Calculated properties

rev-vdW-DF2 run on decomposition step of surface-bound cyclic C(CHO)CHCHCHCH to cyclic C(CO)CHCHCHCH plus adsorbed H on Ir(100) (remark: not checked against measurements) finished: ΔE_rxn (species adsorbed separately) = -0.18 eV
r²SCAN+rVV10 run on free-standing (100) slab of tetragonal (P42/nmc) HfO2 with 3 cation layers, indexed on a 3.6 × 3.6 × 5.2 Å cell, bare (remark: not checked against measurements; the film left that phase as it relaxed, and what it became depends on the search) finished: average bond length of 2-fold coordinated O at the surface with the lower vacuum level = 1.96 Å, average Bader charge of 2-fold cation-coordinated oxygen at the lower-vacuum-level surface = -1.24 e, average bond length of 3-fold coordinated O at the surface with the lower vacuum level = 2.11 Å, average Bader charge of 3-fold cation-coordinated oxygen at the lower-vacuum-level surface = -1.33 e